DFT results

Ge5Si7C4 (Pm) (pressurized to 5 GPa) was studied in rev-vdW-DF2, where its near-Fermi-level density of states (DOS, window half-width ≈ 0.4 eV) equals 0.097 states/eV per atom.

Within LDA+SOC, Ta2MoWSi2C6 (Cm) is found to have a near-Fermi-level density of states (DOS, window half-width ≈ 0.4 eV) of 0.442 states/eV per atom.

ZrV3Co4Ge4 (Pm) (lattice parameters set to V3WCo4Ge4 values) was studied in r2SCAN, where its near-Fermi-level density of states (DOS, window half-width ≈ 0.4 eV) equals 0.730 states/eV per atom.

ZrNb3Se8 (R-3m) (under biaxial strain of -2.4% in the (0001) plane) was studied in HSE06, where its near-Fermi-level density of states (DOS, window half-width ≈ 0.4 eV) equals 0.345 states/eV per atom.